{"compound": "orthorhombic MgZn3STe2Se", "space_group": "Pmm2", "method": "DFT (r2SCAN)", "static dielectric constant ε0": 9.6}
{"compound": "Li2MgHgF6", "space_group": "R3", "method": "DFT (PBEsol)", "static dielectric constant ε0": 9.5}
{"compound": "monoclinic Na2Li2SnO4", "space_group": "C2/m", "system": "under uniaxial strain of -1.5% in the [100] direction", "method": "DFT (r2SCAN)", "static dielectric constant ε0": 7.0}
{"compound": "wurtz-stannite MgCu2SiS4", "system": "(001) biaxial strain, ε∥ = +1.5%, ε⊥ = 0", "method": "DFT (PBEsol)", "static dielectric constant ε0": 9.1}
{"compound": "B3 BeSe", "system": "(001) biaxial strain, ε∥ = +1%, ε⊥ = 0", "method": "DFT (LDA)", "static dielectric constant ε0": 7.7}
{"compound": "NaICl2", "space_group": "C2/c", "method": "DFT (PBEsol)", "static dielectric constant ε0": 9.7}
{"compound": "tetragonal K2MgGeTe4", "space_group": "I-42m", "method": "DFT (PBEsol)", "remark": "doubtful", "static dielectric constant ε0": 11.1}
{"compound": "orthorhombic K3Br2Cl", "space_group": "Cmcm", "method": "DFT (r2SCAN)", "static dielectric constant ε0": 5.0}
{"compound": "K3H2Br", "space_group": "P-3m1", "method": "DFT (r2SCAN)", "static dielectric constant ε0": 6.7}
{"compound": "triclinic Rb2ScInI2Br4", "space_group": "P-1", "method": "DFT (PBEsol)", "static dielectric constant ε0": 12.7}
{"compound": "tetragonal Sr5SSe4", "space_group": "I4/mmm", "system": "under an applied pressure of 4 GPa", "method": "DFT (r2SCAN)", "static dielectric constant ε0": 9.5}
{"compound": "monoclinic In2AlGaP3As", "space_group": "Cm", "system": "(010) plane strained biaxially by -0.5%", "method": "DFT (r2SCAN)", "static dielectric constant ε0": 11.9}
{"compound": "orthorhombic ZnGaPO", "space_group": "Pca2_1", "method": "DFT (r2SCAN)", "static dielectric constant ε0": 12.2}
{"compound": "hexagonal LiSrBi", "space_group": "P6_3/mmc", "method": "DFT (PBEsol)", "remark": "doubtful", "static dielectric constant ε0": 32.7}
{"compound": "monoclinic Rb2HfCl2Br4", "space_group": "C2/m", "method": "DFT (r2SCAN)", "static dielectric constant ε0": 7.4}
{"compound": "hexagonal Ba3B2Hf3O12", "space_group": "P-62m", "method": "DFT (r2SCAN)", "static dielectric constant ε0": 19.5}